Simulation summary

Crystal  Symmetry  Case  Functional  Remark  Mean Fermi velocity [10⁵ m/s]
rhombohedral BaRuAs$_2$  R-3m, no. 166  -  HSE06  doubtful  3.699
hexagonal CdAg$_3$  P-6m2, no. 187  -  MS-PBEl  doubtful  11.75
tetragonal TaNbMn$_2$  P4/mmm, no. 123  on the lattice of HfNbMn2  LDA  doubtful  4.153
hcp Cd  P6$_3$/mmc, no. 194  -2.25% uniaxial strain along [11-20], other dimensions held  r²SCAN  doubtful  12.81